DFT results

Formula & System & Functional & Remark & Zn 2p3/2 binding energy (referenced to the vacuum level of the adsorbate-free surface, calibrated to one measured line) [eV] \\
\hline
hydroxylated wurtzite ZnO(0001) (5.6 bridging OH/nm²) & surface Zn atom (bonded to 4 O, and to O of the adsorbate; 1.2 Å below the adsorbate-free surface's top heavy atom; one of 2 alike) beside intact adsorbed hexafluoroacetylacetone (enol), surface coverage 0.92 nm⁻² & HSE06 ΔSCF on r²SCAN+rVV10 geometries & its lab check passed, but had no case like this; the slab has an unscreened polarization field; the slab's own field lowers the top's lines by roughly 0.2 eV against the substrate's; its calibration, in a metal, may not carry over; a bond of the surface opens & 1024.29 \\